Compound & System & Functional & Remark & Result \\
\hline
otherwise H-saturated Si(110) & reaction Br* + H* → HBr(g) (recombinative desorption) at two bonded surface atoms (Si-Br and Si-H), lateral cell area of 1.25 nm² & transition-state theory on HSE06-D3(BJ)//r2SCAN+rVV10 & r2SCAN+rVV10 missed its lab check on barriers; the products lie above the transition state; the saddle may be that of another motion & log10 of the rate constant of crossing the barrier in s⁻¹ (400 °C) -7.5; log10 of the rate constant of crossing the barrier in s⁻¹ (600 °C) -2.7; log10 of the rate constant of crossing the barrier in s⁻¹ (800 °C) 0.4; log10 of the rate constant of crossing the barrier in s⁻¹ (1000 °C) 2.4 \\
otherwise clean GaN(10-10) surface & reaction CH3* + H* → CH4(g) (recombinative desorption) at two top atoms that surface each other across a trough (Ga-CH3 and N-H), lateral cell area of 1.32 nm² & transition-state theory on ωB97M-V//r2SCAN+rVV10 & r2SCAN+rVV10 missed its lab check on barriers & log10 of the rate constant of crossing the barrier in s⁻¹ (700 °C) 4.7; log10 of the rate constant of crossing the barrier in s⁻¹ (900 °C) 6.1; log10 of the rate constant of crossing the barrier in s⁻¹ (1100 °C) 7.2 \\
otherwise clean Si0.5Ge0.5(001)(2×1) & reaction H* + H* → H2(g) (recombinative desorption) at the two atoms of one dimer (Si-H and Si-H), lateral cell area of 2.46 nm² & transition-state theory on rev-vdW-DF2//r2SCAN+rVV10 & r2SCAN+rVV10 missed its lab check on barriers; one random arrangement of the alloy & log10 of the rate constant of crossing the barrier in s⁻¹ (400 °C) -3.1; log10 of the rate constant of crossing the barrier in s⁻¹ (600 °C) 0.7; log10 of the rate constant of crossing the barrier in s⁻¹ (800 °C) 3.1; log10 of the rate constant of crossing the barrier in s⁻¹ (1000 °C) 4.8 \\
zinc-blende ZnS(110), with one H2S for each top Zn, a third of them split into SH and H & reaction S-H* + HfCl4 → S-HfCl3* + HCl (first ligand exchange), lateral cell area of 1.22 nm² & transition-state theory on r2SCAN+rVV10 & this method missed its lab check on barriers; the products lie above the transition state & log10 of the rate constant of crossing the barrier in s⁻¹ (from the adsorbed state, 400 °C) 7.6 \\
α-cristobalite SiO2(101) with 4.9 single silanols per nm² & etch step (*O)3HfF + HCl(g) → (*O)2HfClF···*OH (HCl adding across the Hf-O back bond; Hf in place of the reacting Si atom), 1.63 nm² cell & transition-state theory on rev-vdW-DF2//r2SCAN+rVV10 & r2SCAN+rVV10 missed its lab check on barriers; a lower adsorbed state, with the proton already passed, may exist & log10 of the rate constant of crossing the barrier in s⁻¹ (from the adsorbed state, 25 °C) 8.8; log10 of the rate constant of crossing the barrier in s⁻¹ (from the adsorbed state, 250 °C) 10.2; log10 of the rate constant of crossing the barrier in s⁻¹ (from the adsorbed state, 600 °C) 10.9 \\
H-covered Ge(001)-2×1 & reaction H* + H* → H2(g) (recombinative desorption; both atoms leave one Ge atom) with both atoms from the first of two neighbouring top atoms that aren't dimerised (GeH-H and GeH-H), 2.56 nm² cell & transition-state theory on RPBE//r2SCAN+rVV10 & r2SCAN+rVV10 missed its lab check on barriers & log10 of the rate constant of crossing the barrier in s⁻¹ (300 °C) 0.6; log10 of the rate constant of crossing the barrier in s⁻¹ (400 °C) 2.5; log10 of the rate constant of crossing the barrier in s⁻¹ (500 °C) 4.0 \\
hydroxylated monoclinic HfO2(001), with 7.6 bridging OH per nm² & reaction O-H* + GaMe3 → O-GaMe2* + CH4 (first ligand exchange), lateral cell size 1.06 nm² & transition-state theory on rev-vdW-DF2//r2SCAN+rVV10 & r2SCAN+rVV10 missed its lab check on barriers & log10 of the rate constant of crossing the barrier in s⁻¹ (from the adsorbed state, 400 °C) 9.7 \\
β-Si3N4(0001) (OH: 6.0 nm⁻², NH: 6.0 nm⁻²) & etch step (*N)2(*NH)SiF + HF(g) + HF(g) → (*N)2SiF2···*NH2 + HF(g) (HF adding across the Si-N back bond (to *NH), with a second HF as the proton's relay), 1.50 nm² slab model & transition-state theory on HSE06-D3(BJ)//r2SCAN+rVV10 & r2SCAN+rVV10 missed its lab check on barriers; a higher saddle may lie on the way; the products lie above the transition state; the surface is metastable, as it has a lower form & log10 of the rate constant of crossing the barrier in s⁻¹ (from the adsorbed state, 25 °C) -2.9; log10 of the rate constant of crossing the barrier in s⁻¹ (from the adsorbed state, 250 °C) 3.3; log10 of the rate constant of crossing the barrier in s⁻¹ (from the adsorbed state, 600 °C) 6.4 \\
adsorbate-free Ru(0001) & reaction C5H5* + H* → CpH (ligand's removal by adsorbed hydrogen; following CpH → C5H5* + H*), lateral cell area of 1.01 nm² & transition-state theory on rev-vdW-DF2//r2SCAN+rVV10 & not checked against measurements; the products lie above the transition state & log10 of the rate constant of crossing the barrier in s⁻¹ (100 °C) 2.0; log10 of the rate constant of crossing the barrier in s⁻¹ (200 °C) 4.4; log10 of the rate constant of crossing the barrier in s⁻¹ (300 °C) 5.9; log10 of the rate constant of crossing the barrier in s⁻¹ (400 °C) 7.0 \\
otherwise hydrogen-terminated 4H-SiC(0001) surface with steps one bilayer high & reaction SiHCl(g) → SiHCl* (addition to dangling bonds; the Si atom bridges the two sites) at two neighbouring atoms of a step's edge (bare C and bare C), lateral cell area of 2.62 nm² & transition-state theory on r2SCAN+rVV10 & this method missed its lab check on barriers; a spin crossing wasn't calculated & log10 of the rate constant of crossing the barrier in s⁻¹ (from the adsorbed state, 1100 °C) 12.4; log10 of the rate constant of crossing the barrier in s⁻¹ (from the adsorbed state, 1350 °C) 12.4; log10 of the rate constant of crossing the barrier in s⁻¹ (from the adsorbed state, 1600 °C) 12.5 \\
AlN(10-10) fully covered by NH2 on the top Al sites and H on the top N sites, one per site & reaction N-H* + AlBr3 → N-AlBr2* + HBr (first ligand exchange), lateral cell area of 0.93 nm² & transition-state theory on rev-vdW-DF2//r2SCAN+rVV10 & r2SCAN+rVV10 missed its lab check on barriers; the products lie above the transition state & log10 of the rate constant of crossing the barrier in s⁻¹ (from the adsorbed state, 100 °C) 5.4; log10 of the rate constant of crossing the barrier in s⁻¹ (from the adsorbed state, 200 °C) 6.8; log10 of the rate constant of crossing the barrier in s⁻¹ (from the adsorbed state, 300 °C) 7.7; log10 of the rate constant of crossing the barrier in s⁻¹ (from the adsorbed state, 400 °C) 8.3 \\
adsorbate-free Mo(110) & reaction H2O → OH* + H* (dissociative adsorption), lateral cell area of 1.12 nm² & transition-state theory on r2SCAN+rVV10 & this method missed its lab check on barriers & log10 of the rate constant of crossing the barrier in s⁻¹ (from the adsorbed state, 100 °C) 9.6; log10 of the rate constant of crossing the barrier in s⁻¹ (from the adsorbed state, 200 °C) 10.1; log10 of the rate constant of crossing the barrier in s⁻¹ (from the adsorbed state, 300 °C) 10.5; log10 of the rate constant of crossing the barrier in s⁻¹ (from the adsorbed state, 400 °C) 10.7 \\
otherwise clean Ge(001)-2×1 & reaction PH2* → PH* + H* (decomposition of an adsorbed fragment; the group's H moves to a surface Ge atom that is three or more bonds from its site, and its P atom bonds to a surface Sn atom that is bonded to its site) at the two atoms of one dimer (Ge-PH2 and Sn-H), 2.56 nm² cell & transition-state theory on RPBE//r2SCAN+rVV10 & r2SCAN+rVV10 missed its lab check on barriers & log10 of the rate constant of crossing the barrier in s⁻¹ (300 °C) -6.8; log10 of the rate constant of crossing the barrier in s⁻¹ (400 °C) -3.9; log10 of the rate constant of crossing the barrier in s⁻¹ (500 °C) -1.8 \\
adsorbate-free Rh(111) & reaction NMe2* + H* → HNMe2 (ligand's removal by adsorbed hydrogen; following HNMe2 → NMe2* + H*), lateral cell area of 0.99 nm² & transition-state theory on r2SCAN+rVV10 & not checked against measurements; a higher saddle may lie on the way; r2SCAN+rVV10's magnetism here may be an artefact; the products lie above the transition state & log10 of the rate constant of crossing the barrier in s⁻¹ (100 °C) -2.1; log10 of the rate constant of crossing the barrier in s⁻¹ (200 °C) 1.4; log10 of the rate constant of crossing the barrier in s⁻¹ (300 °C) 3.6; log10 of the rate constant of crossing the barrier in s⁻¹ (400 °C) 5.2 \\
hydroxylated monoclinic ZrO2(001), with 7.5 bridging OH per nm² & reaction O-Hf(NEtMe)3* + H2O → O-Hf(NEtMe)2(OH)* + HNEtMe (co-reactant's ligand exchange; following O-H* + Hf(NEtMe)4 → O-Hf(NEtMe)3* + HNEtMe; the grafted Hf is bonded to two O and one OH of the surface), 1.07 nm² cell & transition-state theory on ωB97M-V//r2SCAN+rVV10 & r2SCAN+rVV10 missed its lab check on barriers; a higher saddle may lie on the way; the barrier may be largely the molecule's release from another site & log10 of the rate constant of crossing the barrier in s⁻¹ (from the adsorbed state, 400 °C) 6.3 \\
H-covered silicon (001) surface with 2×1 periodicity, apart from the reaction site, containing one subsurface Sb atom just under the reaction site & reaction Si2H6(g) → SiH3* + SiH3* (dissociative adsorption) at the two atoms of one dimer (bare Si and bare Si), lateral cell area of 2.36 nm² & transition-state theory on rev-vdW-DF2//r2SCAN+rVV10 & r2SCAN+rVV10 missed its lab check on barriers; a lower path may exist & log10 of the rate constant of crossing the barrier in s⁻¹ (from the adsorbed state, 800 °C) 6.1; log10 of the rate constant of crossing the barrier in s⁻¹ (from the adsorbed state, 1000 °C) 7.0 \\